Computed values

## ClCuHgS (Pmma)
r2SCAN+rVV10 results
slope of Eg versus pressure: 89.2 meV/GPa
calculated hydrostatic deformation potential of the gap (dE_g/dlnV): -4.04 eV
calculated logarithmic volume derivative of the minimum direct bandgap: -4.13 eV
K: 45.3 GPa

## AgGeSe4Sn2 (P2/m)
r²SCAN results
Ag 4d PDOS per atom integrated over occupied states: 9.8
occupied Ag 4d band centre relative to EF: -4.03 eV
Sn 5s PDOS per atom integrated over occupied states: 1.8
occupied Sn 5s band centre relative to EF: -6.27 eV
Sn 5p PDOS per atom integrated over occupied states: 1.8
Ge 4s PDOS per atom integrated over occupied states: 1.9